Formula & Space group & System & Theory & Remark & Result \\
\hline
rock-salt ZrN & Fm-3m & C substituting for N, 1 in 16 & DFT-LDA & - & average DOS within approximately ±0.4 eV of the Fermi level 0.311 states/eV per atom \\
NbMoS₄ & P6̄m2 & Sc_Nb, 1 in 4 & PBE+D3(BJ) & - & average DOS within approximately ±0.4 eV of the Fermi level 0.273 states/eV per atom \\
Ti₃NiSi₄ & Pm & Ge_Si (10-fold site), 25% Ge & DFT (PBEsol) & - & average DOS within approximately ±0.4 eV of the Fermi level 0.549 states/eV per atom \\
RuNbO4 & F222 & - & PBEsol+U & doubtful & average DOS within approximately ±0.4 eV of the Fermi level 0.486 states/eV per atom; spin polarisation in the vicinity of the Fermi level -10.02 % \\
L11 PtCu & R-3m & Zn substituting for Pt, 1 in 16 & DFT (PBEsol) & - & average DOS within approximately ±0.4 eV of the Fermi level 0.477 states/eV per atom \\
Fe4SbAs & P4mm & neutral As interstitial, 24-atom cell & DFT (PBEsol) & - & average DOS within approximately ±0.4 eV of the Fermi level 0.943 states/eV per atom; spin polarisation in the vicinity of the Fermi level -21.26 %; total spin magnetic moment of the cell 23.58 μ_B; maximum site-projected spin moment 2.489 μ_B \\
rock-salt TiC & Fm3̄m & neutral V_C, 32-atom cell & r2SCAN meta-GGA & - & average DOS within approximately ±0.4 eV of the Fermi level 0.203 states/eV per atom \\
Fe₄N & Pm3̄m & O_N, 25% O & DFT (PBEsol) & - & average DOS within approximately ±0.4 eV of the Fermi level 1.032 states/eV per atom; total spin magnetic moment of the cell 38.48 μ_B; maximum site-projected spin moment 2.896 μ_B \\
PdNi & R3̄m & - & DFT (PBEsol) & - & average DOS within approximately ±0.4 eV of the Fermi level 1.501 states/eV per atom; spin polarisation in the vicinity of the Fermi level -56.59 %; maximum site-projected spin moment 0.843 μ_B \\
Pt₂ZnAg & P4/mmm & - & DFT (PBE) & - & average DOS within approximately ±0.4 eV of the Fermi level 0.447 states/eV per atom \\
PaPt₃ & P6₃/mmc & - & r²SCAN+D3(BJ)-ATM & - & average DOS within approximately ±0.4 eV of the Fermi level 0.506 states/eV per atom \\
Fe5PtNi4 & P4/mmm & Mn substituting for Fe (site 2 of 3), 20% Mn & r2SCAN meta-GGA & - & average DOS within approximately ±0.4 eV of the Fermi level 0.658 states/eV per atom; spin polarisation in the vicinity of the Fermi level -55.91 %; total spin magnetic moment of the cell 18.95 μ_B; maximum site-projected spin moment 3.611 μ_B \\